DFT results

[DFT (PBEsol)] CrRu₅ (space group Cm, No. 8): average DOS within approximately ±0.4 eV of the Fermi level = 0.895 states/eV per atom
[DFT (PBEsol)] Sr₂ScPt₄Zn₃ (space group C222, No. 21), copper-on-zinc substitution (5-fold site), 1 out of 9 (remark: doubtful: it relaxed to a cell whose proportions differ from the given one's by over 8%): average DOS within approximately ±0.4 eV of the Fermi level = 0.436 states/eV per atom
[v2-sregTM] cubic Laves phase NbCr₂, zirconium-on-niobium substitution, 1 out of 8: average DOS within approximately ±0.4 eV of the Fermi level = 1.032 states/eV per atom
[HSE06 hybrid DFT] Nb₂Ru₂Au (space group P4/mbm, No. 127), platinum-on-gold substitution, 1 out of 6: average DOS within approximately ±0.4 eV of the Fermi level = 0.426 states/eV per atom
[DFT (PBEsol)] Zr₃MnIn₆ (space group Pm, No. 6): average DOS within approximately ±0.4 eV of the Fermi level = 0.523 states/eV per atom, spin polarization around the Fermi energy = -10.79 %, largest local magnetic moment (spin contribution) = 3.490 μB, ΔH_mix relative to Mn₂In₃ (P4/m) and Zr₂In₃ (P4/m) = 3.127 meV/atom
[r2SCAN+D3(BJ)] Hf₃Sn₂Se₅Te₅ (space group P1, No. 1): average DOS within approximately ±0.4 eV of the Fermi level = 0.165 states/eV per atom
[SCAN] CaHfNi₂ (space group P4/mmm, No. 123), cadmium-on-calcium substitution, Cd doping level: 25%: average DOS within approximately ±0.4 eV of the Fermi level = 0.578 states/eV per atom
[HSE06 hybrid DFT] TiRuGe (space group Pnma, No. 62), neutral germanium-on-titanium antisite defect, periodic cell with 24 atoms: average DOS within approximately ±0.4 eV of the Fermi level = 0.171 states/eV per atom
[OFR2] TaIr7 (space group Fm-3m), neutral Ta-on-Ir antisite (next to 12 Ir), 32-atom cell: average DOS within approximately ±0.4 eV of the Fermi level = 0.757 states/eV per atom
[r2SCAN meta-GGA] Y2AgAl8 (space group P4/mmm), neutral Y vacancy, 33-atom cell: average DOS within approximately ±0.4 eV of the Fermi level = 0.306 states/eV per atom
[r2SCAN meta-GGA] Ag2Al (space group P-62m), neutral Al interstitial, 27-atom cell: average DOS within approximately ±0.4 eV of the Fermi level = 0.238 states/eV per atom
[r2SCAN meta-GGA] Sc₃TiCo₁₆Au₄ (space group P-43m, No. 215) (remark: doubtful): average DOS within approximately ±0.4 eV of the Fermi level = 0.889 states/eV per atom, spin polarization around the Fermi energy = -59.41 %, largest local magnetic moment (spin contribution) = 1.804 μB, ΔH_mix relative to TiCo₄Au (F-43m) and ScCo₄Au (F-43m) = -4.530 meV/atom
[HSE12] Hf₅S₂Se₆Te₂ (space group P3m1, No. 156), neutral oxygen interstitial, periodic cell with 45 atoms (remark: doubtful: the average over energy may be far from the value at the Fermi level itself, and can even change the other way): average DOS within approximately ±0.4 eV of the Fermi level = 0.089 states/eV per atom
[r2SCAN meta-GGA] Nb₂WMoSi₈ (space group Cmm2, No. 35), neutral hydrogen interstitial, periodic cell with 36 atoms: average DOS within approximately ±0.4 eV of the Fermi level = 0.239 states/eV per atom
[DFT (PBEsol)] In₈N₅As₃ (space group P3m1, No. 156), lead-on-indium substitution (site 2 of 8), 1 out of 24: average DOS within approximately ±0.4 eV of the Fermi level = 0.147 states/eV per atom
[MS-PBEl] Ti₆CO₂ (space group P-31m, No. 162), neutral carbon self-interstitial, periodic cell with 27 atoms: average DOS within approximately ±0.4 eV of the Fermi level = 0.685 states/eV per atom